{"formula": "O vacancy with added H and F near the interface of amorphous Al2O3 on bixbyite In2O3(001)", "case": "depth into In2O3 (bixbyite) from interface 1: 0.0 Å", "xc": "HISS", "remark": "one site in one model; one charge is only metastable; the same calculation in HSE06 missed its lab check", "ε(+2/0) above EV of bixbyite In2O3 [eV]": 3.89}